DFT results

crystal; case; functional; remark; energy change on moving the solute from a substitutional site in bulk Rh to the segregation site [eV]
W solute at the Σ5(210)[001] STGB in fcc Rh; replacing Rh at the most compressed boundary site, coverage of one solute atom per 0.81 nm²; r²SCAN; this method missed its lab check; -0.07